Q: What does ωB97X-D3(BJ) give for the reaction of Ta(CH3)3(NH2)Cl with NH3 to form Ta(CH3)3(NH2)2 and HCl in the gas phase?
A: The interatomic distance R(Ta-N) of the newly created bond in the first product is 2.01 Å, the Ta–N Mayer bond order in the first product (new bond) is 1.18, the Hirshfeld partial charge on the Ta atom of the first product is 0.72 e, the r_H–Cl (new bond in product 2) is 1.28 Å and the Mayer bond order (MBO) of the newly formed H–Cl bond in the second product is 0.99.